Relaxed structures from a DFT study of these cases:
- C on O's site with added H near the interface of amorphous Al2O3 on bixbyite In2O3(001)
- C on O's site near the interface of amorphous Al2O3 on bixbyite In2O3(001)

They can include metastable forms and reference structures, such as a clean host or a free molecule. Learned potentials proposed many of the starting structures, and made any amorphous part.

A periodic cell (Al44CHIn48O137, net moment 1 μB), relaxed in r2SCAN:
231
Lattice="10.1571 0 0 0 10.1571 0 0 0 26.5713" pbc="T T T"
O 6.574 4.035 0.119
O 1.958 4.53 0.197
O 3.874 9.422 0.328
In 2.654 7.722 0.909
In 0.095 4.952 1.012
In 7.886 2.681 1.137
In 7.586 7.717 1.134
In 0.21 9.792 1.065
In 5.273 0.54 1.246
In 2.716 2.803 1.174
In 5.289 5.399 1.168
O 9.318 1.213 2.096
O 1.191 6.409 2.125
O 6.306 9.075 2.129
O 4.208 4.006 2.224
O 3.99 6.766 2.3
O 1.723 9.13 2.406
O 3.659 1.324 2.529
O 8.774 4.126 2.474
O 6.758 6.292 2.495
O 9.068 8.626 2.463
O 6.506 1.714 2.628
O 1.393 3.608 2.648
In 7.831 0.099 3.311
In 2.659 5.221 3.287
In 0.492 7.738 3.632
In 5.515 7.72 3.635
In 4.921 2.66 3.744
In 9.999 2.659 3.655
In 2.673 0.134 3.962
In 7.798 5.207 4.024
O 4.022 8.704 4.739
O 1.367 1.691 4.821
O 6.456 3.659 4.816
O 9.12 6.785 4.783
O 6.803 9.166 4.841
O 8.759 1.249 4.859
O 3.669 4.128 4.901
O 1.751 6.337 4.866
O 9.226 4.013 5.244
O 6.334 6.421 5.223
O 1.272 9.092 5.2
O 4.115 1.315 5.267
In 0.178 0.485 6.2
In 2.708 2.691 6.206
In 7.801 2.678 6.203
In 5.243 4.88 6.22
In 0.181 5.563 6.193
In 2.7 7.761 6.191
In 7.777 7.76 6.182
In 5.255 9.949 6.179
O 9.21 9.106 7.149
O 6.361 1.346 7.176
O 1.293 4.036 7.198
O 4.13 6.425 7.192
O 6.83 4.106 7.546
O 8.768 6.348 7.53
O 3.676 9.192 7.531
O 1.749 1.27 7.574
O 9.144 1.719 7.631
O 1.378 6.799 7.629
O 6.447 8.741 7.61
O 4.053 3.645 7.67
In 7.787 0.157 8.377
In 2.716 5.232 8.415
In 0.533 2.69 8.747
In 4.905 7.787 8.725
In 10.002 7.783 8.714
In 5.612 2.689 8.759
In 2.729 0.169 9.087
In 7.819 5.221 9.06
O 6.464 6.807 9.801
O 6.84 1.268 9.947
O 4.061 1.74 9.949
O 9.156 3.646 9.873
O 1.381 8.758 9.857
O 8.784 9.215 9.898
O 1.756 4.124 9.973
O 3.679 6.375 9.965
O 1.303 1.365 10.349
O 6.414 4.039 10.296
O 9.256 6.418 10.285
O 4.148 9.158 10.304
In 5.294 5.587 11.227
In 7.819 7.775 11.203
In 5.25 0.536 11.319
In 2.711 2.699 11.339
In 7.829 2.697 11.29
In 0.178 4.873 11.288
In 2.734 7.831 11.273
In 0.179 9.989 11.278
O 4.175 4.066 12.187
O 6.366 9.114 12.178
O 1.288 6.445 12.289
O 9.258 1.37 12.387
O 6.907 6.3 12.519
O 9.16 8.748 12.592
O 1.755 9.192 12.631
O 6.458 1.795 12.666
O 1.388 3.667 12.743
O 8.797 4.103 12.653
O 4.101 6.93 12.707
O 3.644 1.334 12.875
In 7.771 0.117 13.392
In 2.746 5.326 13.371
In 5.771 7.642 13.757
In 0.447 7.715 13.821
In 4.935 2.808 13.862
In 10.038 2.775 13.957
In 2.508 0.141 14.243
In 7.91 5.269 14.179
O 3.701 4.28 14.832
O 8.893 7.022 14.789
O 6.985 8.972 14.833
O 6.67 3.566 15.095
O 8.686 1.204 15.179
O 1.211 1.601 15.212
O 6.106 6.104 15.175
O 2.006 6.484 15.183
O 5.665 1.269 15.253
O 0.952 9.148 15.296
O 9.342 4.186 15.383
H 4.66 8.508 15.611
C 3.671 8.979 15.739
Al 7.191 1.984 15.794
Al 8.053 8.109 15.942
Al 10.103 0.293 16.128
Al 6.012 4.771 16.297
Al 3.032 5.029 16.317
Al 4.59 0.52 16.402
Al 2.253 7.751 16.468
O 1.521 4.108 16.563
Al 10.053 4.886 16.841
O 3.506 1.779 16.92
Al 1.81 2.327 16.917
O 9.1 9.176 16.922
O 4.58 4.231 17.145
O 7.029 7.636 17.273
O 7.442 4.838 17.378
O 9.58 6.528 17.362
O 3.027 6.351 17.523
O 0.569 1.18 17.583
O 7.284 2.051 17.555
O 5.586 9.96 17.61
O 1.428 8.508 17.895
Al 7.78 6.374 18.267
Al 9.825 8.179 18.329
Al 7.943 3.469 18.446
Al 4.027 3.126 18.463
O 9.694 3.997 18.456
Al 5.906 8.302 18.537
O 2.244 2.945 18.657
Al 6.504 0.827 18.768
O 4.176 8.145 18.977
O 6.199 6.524 19.225
Al 0.719 0.795 19.328
Al 3.649 6.366 19.302
Al 2.554 8.756 19.261
O 4.966 1.828 19.407
Al 0.965 3.673 19.6
O 4.143 4.567 19.634
O 8.817 7.126 19.567
O 6.855 9.385 19.576
O 9.761 9.581 19.62
O 2.416 0.287 19.732
O 6.861 3.885 19.72
O 7.663 1.441 20.055
O 2.096 7.272 20.086
O 0.207 2.212 20.285
Al 5.921 5.297 20.517
O 1.771 4.788 20.703
Al 8.225 9.855 20.67
Al 3.913 1.025 20.775
Al 6.446 2.571 20.926
O 4.356 6.365 21.119
Al 8.444 6.857 21.287
O 3.055 2.438 21.525
Al 3.608 4.234 21.468
Al 1.479 6.382 21.47
Al 9.273 2.288 21.718
O 7.227 5.703 21.711
O 5.517 1.214 21.754
O 5.406 3.957 21.754
O 3.702 9.488 21.753
O 7.813 8.436 21.851
O 9.949 6.196 22.005
O 9.127 0.542 22.07
O 7.741 2.988 22.105
Al 3.997 7.725 22.181
O 0.202 3.4 22.631
O 2.352 7.317 22.743
Al 1.904 2.812 22.939
O 1.461 0.933 22.952
Al 6.874 4.278 23.047
O 2.837 4.449 23.1
Al 2.912 10.134 23.189
Al 10.144 0.041 23.418
Al 9.922 4.991 23.394
Al 6.893 8.328 23.387
Al 5.693 1.196 23.495
O 5.178 7.762 23.513
O 0.095 8.527 23.938
O 6.854 10.038 24.029
O 4.071 0.902 24.125
O 8.389 4.699 24.136
O 6.128 2.744 24.159
O 6.074 5.403 24.161
O 7.915 7.383 24.444
O 0.881 5.836 24.506
Al 1.735 7.635 24.486
O 2.488 9.289 24.624
O 1.716 2.99 24.716
O 9.479 1.011 24.805
Al 4.835 6.391 24.907
Al 2.425 4.771 25.026
Al 7.462 5.781 25.26
Al 7.905 0.343 25.401
O 3.133 6.785 25.356
Al 9.427 7.763 25.392
Al 0.462 2.176 25.617
Al 5.329 3.243 25.633
O 4.212 4.618 25.604
Al 3.211 0.421 25.741
O 6.038 6.764 26.286
O 0.866 8.034 26.309
O 8.598 9.133 26.32
O 4.238 1.966 26.435
O 6.929 1.185 26.532
O 8.792 6.321 26.522
O 1.583 1.084 26.567
O 9.591 3.186 26.563

A periodic cell (Al44CHIn48O137, net moment 1 μB), relaxed in r2SCAN:
231
Lattice="10.1571 0 0 0 10.1571 0 0 0 26.5713" pbc="T T T"
O 6.509 4.05 0.11
O 1.963 4.527 0.253
O 3.885 9.476 0.344
In 2.68 7.771 0.941
In 7.881 2.704 1.108
In 0.089 4.97 1.065
In 7.6 7.756 1.135
In 0.214 9.832 1.056
In 5.293 0.579 1.243
In 2.709 2.799 1.221
In 5.338 5.44 1.239
O 9.317 1.245 2.081
O 1.201 6.442 2.131
O 6.311 9.102 2.126
O 4.205 4.038 2.22
O 4.005 6.796 2.327
O 1.722 9.171 2.401
O 3.664 1.346 2.536
O 8.745 4.141 2.471
O 6.788 6.34 2.513
O 9.074 8.663 2.462
O 6.508 1.749 2.617
O 1.374 3.64 2.668
In 7.828 0.126 3.311
In 2.657 5.249 3.302
In 0.481 7.765 3.638
In 9.979 2.678 3.666
In 5.519 7.763 3.656
In 4.918 2.682 3.752
In 2.664 0.159 3.975
In 7.792 5.229 4.045
O 4.003 8.729 4.74
O 1.35 1.706 4.815
O 6.444 3.684 4.816
O 9.106 6.812 4.788
O 6.791 9.195 4.841
O 8.743 1.274 4.854
O 3.657 4.143 4.895
O 1.73 6.357 4.867
O 9.209 4.033 5.247
O 6.319 6.442 5.224
O 1.251 9.112 5.194
O 4.1 1.338 5.266
In 0.154 0.497 6.205
In 2.688 2.706 6.211
In 7.779 2.699 6.213
In 5.221 4.903 6.227
In 0.158 5.587 6.204
In 2.672 7.778 6.197
In 7.753 7.782 6.194
In 5.228 9.968 6.191
O 6.338 1.366 7.166
O 1.268 4.049 7.192
O 4.099 6.444 7.177
O 9.182 9.121 7.153
O 6.803 4.128 7.544
O 8.73 6.359 7.537
O 3.642 9.205 7.522
O 1.717 1.281 7.558
O 9.115 1.731 7.625
O 1.336 6.815 7.627
O 6.407 8.753 7.61
O 4.027 3.669 7.659
In 7.749 0.172 8.379
In 2.683 5.246 8.414
In 0.499 2.708 8.74
In 4.857 7.795 8.734
In 9.945 7.779 8.737
In 5.582 2.711 8.76
In 2.677 0.156 9.077
In 7.776 5.246 9.078
O 6.414 6.824 9.809
O 6.806 1.291 9.937
O 4.025 1.721 9.876
O 9.121 3.663 9.858
O 3.631 6.38 9.941
O 1.327 8.747 9.854
O 8.71 9.21 9.899
O 1.715 4.14 9.977
O 1.25 1.363 10.314
O 6.381 4.069 10.295
O 9.196 6.438 10.324
O 4.078 9.148 10.306
In 0.093 10.009 11.24
In 5.201 0.537 11.302
In 2.694 2.673 11.287
In 7.795 2.72 11.28
In 0.129 4.876 11.299
In 5.264 5.618 11.267
In 2.673 7.806 11.282
In 7.699 7.799 11.254
O 4.176 4.008 12.132
O 6.279 9.147 12.214
O 9.208 1.378 12.379
O 1.218 6.404 12.4
O 6.445 1.817 12.644
O 8.767 4.112 12.644
O 6.799 6.386 12.603
O 4.012 6.83 12.647
O 9.065 8.783 12.582
O 1.61 9.19 12.588
O 1.363 3.607 12.727
O 3.644 1.349 12.76
In 2.759 5.189 13.281
In 7.688 0.142 13.403
In 0.33 7.798 13.756
In 4.953 2.743 13.86
In 10.031 2.702 13.951
In 5.512 7.777 13.976
In 2.618 0.021 14.133
In 7.888 5.316 14.137
O 3.793 4.265 14.793
O 8.938 6.979 14.883
O 7.081 8.98 14.855
H 3.094 7.238 14.998
O 6.747 3.546 15.105
O 5.771 1.233 15.24
O 8.759 1.16 15.21
O 1.247 1.41 15.153
O 6.154 6.121 15.236
O 2.413 6.542 15.227
C 4.07 9.002 15.157
O 9.384 4.166 15.332
O 1.037 8.862 15.467
Al 7.265 1.962 15.803
Al 8.041 8.097 15.968
Al 0.039 0.179 16.126
Al 4.699 0.3 16.305
Al 6.105 4.746 16.275
Al 3.172 4.942 16.341
O 1.646 3.978 16.392
Al 0.052 4.774 16.748
Al 1.652 7.384 16.75
Al 1.937 2.185 16.817
O 3.625 1.631 16.86
O 9.139 9.105 16.982
O 4.676 4.191 17.131
O 0.151 6.501 17.159
O 7.527 4.885 17.397
O 7.082 7.611 17.356
O 0.659 1.105 17.559
O 7.335 2.054 17.573
O 2.852 6.174 17.639
O 5.644 9.928 17.66
O 1.444 8.551 18.091
O 9.769 3.959 18.344
Al 4.115 3.052 18.42
Al 8.014 3.472 18.429
Al 7.609 6.334 18.407
Al 9.84 8.228 18.438
O 2.335 2.888 18.549
Al 5.875 8.314 18.587
Al 6.561 0.812 18.778
O 4.156 8.028 18.998
Al 0.781 0.762 19.311
O 5.045 1.821 19.432
Al 3.408 6.222 19.396
O 6.203 6.579 19.376
Al 2.616 8.738 19.409
Al 1.039 3.646 19.451
O 8.915 6.98 19.46
O 4.256 4.501 19.606
O 6.866 9.38 19.642
O 6.951 3.91 19.725
O 9.761 9.59 19.674
O 2.475 0.301 19.784
O 7.728 1.446 20.079
O 0.268 2.219 20.219
O 2.126 7.325 20.319
O 1.873 4.887 20.353
Al 5.932 5.286 20.564
Al 8.245 9.845 20.718
Al 3.956 1.025 20.794
Al 6.467 2.57 20.917
O 4.3 6.255 21.18
Al 8.562 6.785 21.273
Al 3.663 4.225 21.377
O 3.098 2.465 21.535
Al 9.25 2.275 21.614
O 7.293 5.681 21.723
Al 1.666 6.18 21.67
O 5.55 1.21 21.761
O 5.434 3.942 21.774
O 7.918 8.37 21.834
O 3.741 9.488 21.769
O 10.048 6.121 22.017
O 9.158 0.549 22.075
O 7.744 2.964 22.113
Al 4.003 7.71 22.178
O 0.156 3.39 22.548
O 2.538 4.669 22.747
Al 1.847 2.856 22.841
O 2.418 7.354 22.875
O 1.499 0.966 22.952
Al 6.919 4.252 23.074
Al 2.943 10.145 23.205
Al 0.021 0.073 23.426
Al 9.945 4.959 23.417
Al 6.948 8.292 23.361
Al 5.742 1.187 23.499
O 5.222 7.743 23.484
O 0.114 8.561 23.958
O 6.908 10.018 24.001
O 4.119 0.908 24.131
O 6.161 2.739 24.168
O 8.418 4.673 24.172
O 6.113 5.401 24.166
O 7.949 7.366 24.451
Al 1.76 7.709 24.549
O 1.693 3.127 24.622
O 0.857 5.871 24.566
O 2.488 9.36 24.666
O 9.51 1.049 24.809
Al 4.832 6.376 24.89
Al 2.344 4.86 25.127
Al 7.48 5.781 25.275
Al 7.937 0.352 25.386
O 4.127 4.604 25.351
O 3.142 6.826 25.448
Al 9.451 7.761 25.397
Al 0.485 2.251 25.586
Al 5.284 3.283 25.582
Al 3.238 0.477 25.752
O 6.024 6.75 26.288
O 0.879 8.07 26.328
O 8.616 9.143 26.311
O 4.236 2.016 26.433
O 1.607 1.171 26.543
O 6.954 1.183 26.52
O 8.794 6.335 26.549
O 9.6 3.233 26.552

A periodic cell (Al44CHIn48O137, net moment 1 μB), relaxed in r2SCAN:
231
Lattice="10.1571 0 0 0 10.1571 0 0 0 26.5713" pbc="T T T"
O 6.571 4.019 0.122
O 1.958 4.527 0.193
O 3.873 9.413 0.328
In 2.652 7.717 0.918
In 0.096 4.94 1.023
In 7.883 2.668 1.14
In 7.591 7.709 1.137
In 0.208 9.789 1.069
In 2.714 2.798 1.178
In 5.295 5.39 1.172
In 5.27 0.53 1.25
O 9.312 1.207 2.096
O 1.188 6.406 2.124
O 6.306 9.066 2.127
O 4.205 4 2.221
O 3.99 6.757 2.296
O 1.719 9.124 2.405
O 3.652 1.317 2.526
O 8.765 4.119 2.476
O 6.758 6.287 2.494
O 9.067 8.621 2.462
O 6.5 1.705 2.625
O 1.382 3.606 2.642
In 7.825 0.092 3.317
In 2.655 5.215 3.292
In 0.484 7.73 3.638
In 5.509 7.716 3.64
In 4.914 2.653 3.747
In 9.991 2.656 3.663
In 2.664 0.13 3.966
In 7.789 5.201 4.031
O 4.009 8.697 4.735
O 1.356 1.685 4.82
O 6.446 3.652 4.817
O 9.108 6.783 4.788
O 6.792 9.161 4.841
O 8.75 1.246 4.86
O 3.658 4.118 4.896
O 1.736 6.329 4.865
O 9.214 4.008 5.248
O 6.325 6.414 5.22
O 1.257 9.088 5.198
O 4.102 1.308 5.264
In 0.163 0.477 6.208
In 2.696 2.682 6.211
In 7.787 2.674 6.213
In 5.23 4.875 6.221
In 0.164 5.561 6.203
In 2.682 7.756 6.194
In 7.762 7.756 6.19
In 5.24 9.943 6.186
O 6.347 1.342 7.174
O 1.278 4.028 7.198
O 4.112 6.42 7.173
O 9.192 9.101 7.16
O 8.744 6.342 7.539
O 3.656 9.185 7.526
O 1.731 1.262 7.573
O 9.13 1.712 7.635
O 6.814 4.107 7.551
O 1.35 6.796 7.63
O 6.426 8.733 7.611
O 4.039 3.64 7.664
In 7.766 0.151 8.386
In 2.697 5.224 8.41
In 4.881 7.775 8.727
In 9.965 7.769 8.736
In 0.516 2.685 8.752
In 5.598 2.694 8.766
In 2.707 0.154 9.088
In 7.79 5.232 9.079
O 6.438 6.815 9.82
O 6.828 1.28 9.94
O 4.044 1.725 9.926
O 9.141 3.651 9.87
O 3.655 6.364 9.929
O 1.349 8.745 9.86
O 8.743 9.204 9.919
O 1.733 4.118 9.98
O 1.282 1.352 10.346
O 6.398 4.054 10.307
O 9.216 6.421 10.316
O 4.113 9.143 10.303
In 5.233 0.528 11.306
In 2.702 2.681 11.33
In 7.824 2.712 11.286
In 0.159 4.868 11.298
In 5.276 5.606 11.261
In 2.699 7.795 11.257
In 7.754 7.78 11.261
In 0.14 9.984 11.273
O 4.166 4.029 12.159
O 6.328 9.14 12.204
O 1.248 6.421 12.323
O 9.244 1.374 12.389
O 6.464 1.811 12.641
O 6.826 6.375 12.604
O 4.046 6.85 12.626
O 9.135 8.75 12.623
O 1.702 9.175 12.622
O 8.792 4.117 12.666
O 3.66 1.326 12.843
O 1.392 3.639 12.764
In 7.74 0.135 13.396
In 2.75 5.282 13.371
In 4.975 2.805 13.82
In 0.431 7.723 13.802
In 5.526 7.773 13.898
In 10.046 2.746 13.97
In 2.576 0.066 14.187
In 7.911 5.335 14.163
O 3.861 4.315 14.815
O 7.033 9.011 14.848
O 8.955 7.003 14.904
O 6.752 3.609 15.076
O 8.758 1.191 15.198
O 5.774 1.331 15.226
O 1.243 1.459 15.186
O 6.161 6.187 15.246
O 2.112 6.357 15.218
C 4.134 9.016 15.191
O 9.388 4.186 15.387
O 1.108 8.956 15.417
Al 7.288 2.035 15.784
Al 8.015 8.118 15.938
H 3.964 8.325 16.031
Al 0.037 0.215 16.131
Al 6.038 4.777 16.246
Al 4.691 0.484 16.288
Al 3.11 5.019 16.287
O 1.639 3.991 16.48
Al 1.692 7.363 16.672
Al 0.068 4.831 16.792
O 3.56 1.679 16.858
Al 1.89 2.238 16.89
O 9.146 9.107 16.922
O 4.644 4.224 17.159
O 0.16 6.561 17.261
O 7.051 7.667 17.342
O 7.49 4.914 17.372
O 0.605 1.149 17.582
O 7.348 2.11 17.553
O 3.006 6.3 17.575
O 5.662 10.018 17.57
O 1.441 8.61 17.977
Al 8.012 3.528 18.427
O 9.769 4.026 18.413
Al 7.479 6.346 18.384
Al 9.845 8.169 18.359
Al 4.078 3.147 18.478
Al 5.873 8.438 18.497
O 2.308 2.917 18.631
Al 6.55 0.884 18.747
O 4.178 8.222 18.942
O 5.96 6.523 19.226
Al 0.726 0.764 19.327
Al 3.761 6.399 19.286
Al 2.575 8.782 19.301
O 5.015 1.851 19.412
O 8.776 6.998 19.434
Al 1.024 3.656 19.567
O 6.843 9.424 19.59
O 9.74 9.547 19.645
O 6.908 3.938 19.704
O 4.178 4.556 19.663
O 2.424 0.309 19.782
O 7.697 1.465 20.052
O 2.151 7.28 20.104
O 0.224 2.211 20.251
Al 5.877 5.277 20.569
O 1.8 4.767 20.696
Al 8.218 9.877 20.686
Al 3.935 1.032 20.784
Al 6.465 2.583 20.911
O 4.346 6.347 21.166
Al 8.476 6.836 21.241
O 3.075 2.436 21.539
Al 3.6 4.23 21.473
Al 1.527 6.365 21.463
O 5.546 1.215 21.747
Al 9.288 2.296 21.69
O 7.225 5.73 21.676
O 5.42 3.94 21.768
O 7.848 8.415 21.81
O 3.726 9.486 21.761
O 9.974 6.189 21.958
O 9.133 0.554 22.067
O 7.76 3.003 22.088
Al 4 7.725 22.205
O 0.213 3.401 22.61
O 2.354 7.321 22.753
O 1.467 0.933 22.949
Al 1.907 2.809 22.942
Al 6.884 4.248 23.068
O 2.832 4.454 23.1
Al 2.92 10.137 23.188
Al 10.148 0.047 23.419
Al 9.934 4.992 23.374
Al 6.916 8.311 23.363
Al 5.708 1.185 23.491
O 5.199 7.759 23.514
O 0.099 8.534 23.934
O 6.878 10.025 24.006
O 4.085 0.901 24.121
O 8.4 4.699 24.119
O 6.087 5.399 24.15
O 6.145 2.735 24.16
O 7.934 7.374 24.426
O 0.878 5.841 24.492
Al 1.739 7.638 24.49
O 2.497 9.29 24.621
O 1.71 2.992 24.712
O 9.48 1.011 24.804
Al 4.843 6.376 24.908
Al 2.428 4.776 25.027
Al 7.474 5.783 25.252
O 3.138 6.773 25.346
Al 7.909 0.332 25.398
Al 9.436 7.757 25.389
Al 0.462 2.176 25.62
Al 5.332 3.226 25.636
O 4.219 4.606 25.589
Al 3.215 0.417 25.743
O 6.048 6.75 26.28
O 0.876 8.029 26.299
O 8.602 9.124 26.316
O 4.235 1.957 26.433
O 6.923 1.173 26.52
O 8.797 6.317 26.516
O 1.583 1.081 26.565
O 9.585 3.182 26.562

A periodic cell (Al44CHIn48O137, net moment 1 μB), relaxed in r2SCAN:
231
Lattice="10.1571 0 0 0 10.1571 0 0 0 26.5713" pbc="T T T"
O 6.582 4.025 0.124
O 1.965 4.534 0.193
O 3.876 9.411 0.332
In 2.649 7.721 0.925
In 0.101 4.94 1.029
In 7.886 2.672 1.146
In 7.594 7.711 1.14
In 0.207 9.795 1.075
In 2.715 2.804 1.18
In 5.297 5.394 1.175
In 5.268 0.534 1.256
O 9.309 1.214 2.096
O 1.184 6.415 2.123
O 6.307 9.071 2.121
O 4.202 4.006 2.219
O 3.988 6.761 2.293
O 1.716 9.13 2.403
O 3.646 1.325 2.523
O 8.759 4.13 2.476
O 6.753 6.297 2.493
O 9.063 8.63 2.461
O 6.494 1.714 2.626
O 1.373 3.618 2.635
In 7.82 0.102 3.319
In 2.648 5.226 3.292
In 0.475 7.739 3.64
In 5.497 7.731 3.637
In 4.905 2.664 3.749
In 9.98 2.673 3.665
In 2.649 0.146 3.966
In 7.778 5.215 4.032
O 3.992 8.712 4.724
O 1.342 1.702 4.811
O 6.431 3.673 4.814
O 9.091 6.8 4.784
O 6.772 9.179 4.834
O 8.733 1.268 4.855
O 3.646 4.134 4.891
O 1.723 6.343 4.86
O 9.199 4.026 5.246
O 6.307 6.432 5.214
O 1.238 9.107 5.191
O 4.084 1.328 5.259
In 0.143 0.497 6.204
In 2.678 2.705 6.209
In 7.766 2.697 6.212
In 5.209 4.899 6.222
In 0.143 5.583 6.202
In 2.66 7.777 6.19
In 7.738 7.777 6.187
In 5.218 9.963 6.18
O 9.161 9.126 7.141
O 6.318 1.37 7.165
O 1.259 4.052 7.191
O 4.091 6.447 7.175
O 8.715 6.364 7.534
O 3.629 9.214 7.508
O 1.703 1.292 7.554
O 9.102 1.738 7.628
O 6.792 4.133 7.55
O 1.322 6.815 7.616
O 6.397 8.755 7.602
O 4.015 3.674 7.658
In 7.729 0.184 8.375
In 2.674 5.258 8.41
In 0.481 2.724 8.739
In 4.845 7.811 8.725
In 9.931 7.796 8.722
In 5.572 2.726 8.766
In 2.673 0.183 9.07
In 7.757 5.265 9.081
O 6.398 6.847 9.815
O 1.318 8.775 9.805
O 6.793 1.315 9.941
O 4.009 1.76 9.896
O 9.109 3.689 9.867
O 3.621 6.4 9.944
O 8.697 9.233 9.888
O 1.699 4.168 9.974
O 1.239 1.398 10.31
O 6.359 4.098 10.313
O 9.175 6.465 10.315
O 4.084 9.179 10.284
In 7.677 7.832 11.248
In 0.089 10.029 11.223
In 5.176 0.569 11.315
In 2.667 2.72 11.297
In 7.787 2.75 11.285
In 0.12 4.921 11.293
In 5.252 5.661 11.285
In 2.666 7.845 11.257
O 4.144 4.074 12.173
O 6.258 9.186 12.228
O 9.215 1.42 12.382
O 1.2 6.453 12.382
O 1.638 9.232 12.503
O 6.433 1.853 12.647
O 6.779 6.436 12.626
O 9.045 8.797 12.554
O 1.36 3.688 12.736
O 8.756 4.166 12.661
O 3.999 6.887 12.66
O 3.603 1.411 12.779
In 2.727 5.288 13.321
In 7.712 0.175 13.381
In 4.927 2.82 13.816
In 0.327 7.847 13.757
In 10.01 2.803 13.955
In 5.454 7.86 14.005
In 2.449 0.134 14.141
In 7.885 5.396 14.147
O 3.802 4.402 14.833
O 8.948 7.024 14.942
O 7.054 9.063 14.859
H 2.872 7.592 14.965
O 6.741 3.637 15.074
C 3.979 9.129 15.127
O 0.723 9.351 15.093
O 8.683 1.285 15.206
O 5.68 1.375 15.241
O 1.232 1.693 15.216
O 2.166 6.9 15.181
O 6.136 6.199 15.279
O 9.393 4.25 15.378
Al 7.198 2.054 15.791
Al 8.028 8.169 15.948
Al 10.052 0.357 16.108
Al 4.624 0.415 16.273
Al 6.12 4.793 16.278
Al 3.278 4.818 16.444
O 1.663 4.095 16.503
Al 0.029 4.81 16.821
O 3.564 1.698 16.95
Al 1.873 2.261 16.875
Al 1.792 7.199 16.93
O 9.116 9.155 16.983
O 4.761 4.116 17.193
O 0.209 6.519 17.302
O 7.043 7.668 17.336
O 7.551 4.929 17.405
O 0.583 1.177 17.591
O 7.339 2.127 17.562
O 3.115 6.191 17.592
O 5.68 10.065 17.562
O 1.482 8.604 17.945
O 9.779 4.004 18.435
Al 7.475 6.372 18.401
Al 9.84 8.229 18.364
Al 5.875 8.497 18.431
Al 4.092 3.03 18.493
Al 8.027 3.515 18.451
O 2.301 2.946 18.627
Al 6.577 0.886 18.748
O 4.204 8.21 18.922
O 5.93 6.451 19.206
Al 0.75 0.785 19.329
Al 3.893 6.376 19.319
Al 2.608 8.783 19.307
O 8.78 7.026 19.43
O 5.041 1.805 19.458
Al 1.034 3.66 19.593
O 6.87 9.408 19.571
O 6.927 3.9 19.727
O 4.206 4.498 19.678
O 9.784 9.554 19.666
O 2.446 0.308 19.775
O 7.721 1.447 20.06
O 2.182 7.265 20.076
O 0.246 2.211 20.276
Al 5.912 5.223 20.581
O 1.821 4.759 20.716
Al 8.234 9.87 20.69
Al 3.966 1.004 20.815
Al 6.489 2.549 20.936
O 4.378 6.33 21.176
Al 8.492 6.839 21.244
Al 1.547 6.367 21.448
Al 3.622 4.202 21.481
O 3.096 2.411 21.552
Al 9.314 2.285 21.714
O 7.252 5.719 21.663
O 5.576 1.185 21.777
O 5.444 3.913 21.792
O 7.856 8.413 21.813
O 3.736 9.471 21.761
O 9.992 6.189 21.947
O 9.148 0.543 22.077
O 7.781 2.982 22.108
Al 4.021 7.709 22.214
O 0.234 3.399 22.623
O 2.368 7.316 22.741
O 1.479 0.925 22.957
Al 1.929 2.799 22.958
Al 6.899 4.221 23.092
O 2.864 4.433 23.11
Al 2.929 10.124 23.194
Al 0.004 0.038 23.43
Al 9.947 4.993 23.372
Al 6.932 8.307 23.372
Al 5.723 1.17 23.52
O 5.217 7.755 23.518
O 0.109 8.523 23.933
O 6.892 10.014 24.023
O 4.092 0.889 24.128
O 8.416 4.693 24.123
O 6.102 5.393 24.149
O 6.16 2.725 24.178
O 7.949 7.364 24.427
O 0.894 5.836 24.484
Al 1.748 7.626 24.489
O 2.505 9.278 24.624
O 1.725 2.985 24.724
O 9.491 1.009 24.809
Al 4.857 6.365 24.912
Al 2.444 4.776 25.03
Al 7.486 5.777 25.259
O 3.15 6.76 25.332
Al 7.921 0.332 25.41
Al 9.447 7.752 25.395
Al 0.469 2.176 25.626
O 4.234 4.603 25.599
Al 5.342 3.221 25.651
Al 3.215 0.413 25.75
O 6.058 6.748 26.278
O 0.886 8.021 26.295
O 8.614 9.121 26.319
O 4.238 1.955 26.436
O 6.928 1.175 26.525
O 8.805 6.316 26.52
O 1.585 1.076 26.567
O 9.591 3.183 26.565
